DFT results

1. triclinic Au2 O4 Sn1 (P1): r2SCAN+rVV10 volume 14 Å^3/atom
2. monoclinic Mo3 Si4 Tb2 (P2_1/c): r²SCAN (remark: 4f moments left out) total magnetic moment per atom 0.0 μ_B/atom
3. orthorhombic Mo1 Pt2 Ti1 (Cmcm): GGA-PBEsol ΔHf -0.7 eV atom⁻¹
4. orthorhombic Ga2 Mo1 O6 (Pbcn): r2SCAN+rVV10 volume 10 Å^3/atom
5. Cs2LaF5 (Cmcm): PBE0 volume 23 Å^3/atom
6. trigonal Ca1 In2 O2 (P-3m1), no spin: r²SCAN calculated bandgap energy 0.0 eV
7. Mn3TeCl10 (Pnn2): a test of r2SCAN+rVV10's magnetic order (no splitting calculated) HSE06-calculated average altermagnetic (AM) splitting of opposite-spin bands 0.000 eV
8. trigonal La4 O5 (P-3m1): r²SCAN calculated bandgap energy 0.0 eV